Calculations on Mn₄SiO₇ (space group P6₃, no. 173) (T/K = 300) with r²SCAN+U yield a lattice thermal conductivity along the a axis within a single 100 nm grain of 2.2 W/(m K), an intragranular κ_lat along the b axis (grain size 100 nm) of 2.2 W/(m K) and a c-axis κ_ph within one 100 nm crystallite of 5.3 W/(m K). With r²SCAN+U, we obtain for MgMn₂V₂O₈ (space group Amm2, no. 38) (T/K = 300) a lattice thermal conductivity along the a axis within a single 100 nm grain of 2.3 W/(m K), an intragranular κ_lat along the b axis (grain size 100 nm) of 3.0 W/(m K) and a c-axis κ_ph within one 100 nm crystallite of 2.3 W/(m K). Calculations on anhydrite III (calcium sulphate) (space group P6₄22, no. 181) (T/K = 300) with r²SCAN yield a lattice thermal conductivity along the a axis within a single 100 nm grain of 1.8 W/(m K), an intragranular κ_lat along the b axis (grain size 100 nm) of 1.8 W/(m K) and a c-axis κ_ph within one 100 nm crystallite of 2.7 W/(m K). With r²SCAN, we obtain for PdPtF₆ (space group R3̄, no. 148) (T/K = 300) a lattice thermal conductivity along the a axis within a single 100 nm grain of 5.7 W/(m K), an intragranular κ_lat along the b axis (grain size 100 nm) of 5.7 W/(m K) and a c-axis κ_ph within one 100 nm crystallite of 8.0 W/(m K). Calculations on BiMnIrO6 (space group P42nm) (at 300 K) with r²SCAN+U (remark: metallic, and in good metals electrons carry most of the heat; the lattice part leaves out scattering by electrons, so may be too high) yield a lattice thermal conductivity along the a axis within a single 100 nm grain of 3.1 W/(m K), an intragranular κ_lat along the b axis (grain size 100 nm) of 3.1 W/(m K) and a c-axis κ_ph within one 100 nm crystallite of 2.1 W/(m K). With r²SCAN+U, we obtain for CrMoSiO₆ (space group P4₂nm, no. 102) (T/K = 600) a lattice thermal conductivity along the a axis within a single 100 nm grain of 8.5 W/(m K), an intragranular κ_lat along the b axis (grain size 100 nm) of 8.5 W/(m K) and a c-axis κ_ph within one 100 nm crystallite of 7.9 W/(m K). With r²SCAN, we obtain for Pr(SO₄)Cl (space group P2₁/c, no. 14) (T/K = 300) a lattice thermal conductivity along the a axis within a single 100 nm grain of 1.0 W/(m K), an intragranular κ_lat along the b axis (grain size 100 nm) of 1.0 W/(m K) and a c-axis κ_ph within one 100 nm crystallite of 0.85 W/(m K). Calculations on MgZn₄S₅ (space group P3m1, no. 156) (T/K = 600) with r²SCAN yield a lattice thermal conductivity along the a axis within a single 100 nm grain of 5.4 W/(m K), an intragranular κ_lat along the b axis (grain size 100 nm) of 5.4 W/(m K) and a c-axis κ_ph within one 100 nm crystallite of 2.6 W/(m K). Calculations on CuGePS (space group R3m, no. 160) (T/K = 600) with r²SCAN yield a lattice thermal conductivity along the a axis within a single 100 nm grain of 4.9 W/(m K), an intragranular κ_lat along the b axis (grain size 100 nm) of 4.9 W/(m K) and a c-axis κ_ph within one 100 nm crystallite of 3.7 W/(m K). Calculations on Sc4Se5S (space group C2/m) (at 300 K) with r²SCAN yield a lattice thermal conductivity along the a axis within a single 100 nm grain of 1.9 W/(m K), an intragranular κ_lat along the b axis (grain size 100 nm) of 4.2 W/(m K) and a c-axis κ_ph within one 100 nm crystallite of 1.3 W/(m K). With r²SCAN+U, we obtain for eskolaite (chromium(III) oxide) (T/K = 300) a lattice thermal conductivity along the a axis within a single 100 nm grain of 24 W/(m K), an intragranular κ_lat along the b axis (grain size 100 nm) of 24 W/(m K) and a c-axis κ_ph within one 100 nm crystallite of 28 W/(m K). With r²SCAN, we obtain for LaBO3 (space group Pnma) (at 600 K) a lattice thermal conductivity along the a axis within a single 100 nm grain of 1.9 W/(m K), an intragranular κ_lat along the b axis (grain size 100 nm) of 2.0 W/(m K) and a c-axis κ_ph within one 100 nm crystallite of 2.0 W/(m K). Calculations on VCr₂Ga (space group Ama2, no. 40) (T/K = 300) with r²SCAN (remark: metallic, and in good metals electrons carry most of the heat; the lattice part leaves out scattering by electrons, so may be too high) yield a lattice thermal conductivity along the a axis within a single 100 nm grain of 14 W/(m K), an intragranular κ_lat along the b axis (grain size 100 nm) of 12 W/(m K) and a c-axis κ_ph within one 100 nm crystallite of 12 W/(m K). With r²SCAN+U+rVV10, we obtain for Mo2O5 (space group Pmmn) (at 600 K) a lattice thermal conductivity along the a axis within a single 100 nm grain of 5.2 W/(m K), an intragranular κ_lat along the b axis (grain size 100 nm) of 3.6 W/(m K) and a c-axis κ_ph within one 100 nm crystallite of 3.9 W/(m K). Calculations on Fe(SeO₃)F (space group P2₁/c, no. 14) (T/K = 600) with r²SCAN+U yield a lattice thermal conductivity along the a axis within a single 100 nm grain of 1.9 W/(m K), an intragranular κ_lat along the b axis (grain size 100 nm) of 1.6 W/(m K) and a c-axis κ_ph within one 100 nm crystallite of 2.5 W/(m K). Calculations on Ba₂NiFe₁₀Sn₂O₂₂ (space group P3̄m1, no. 164) (T/K = 300) with r²SCAN+U yield a lattice thermal conductivity along the a axis within a single 100 nm grain of 3.6 W/(m K), an intragranular κ_lat along the b axis (grain size 100 nm) of 3.6 W/(m K) and a c-axis κ_ph within one 100 nm crystallite of 1.9 W/(m K).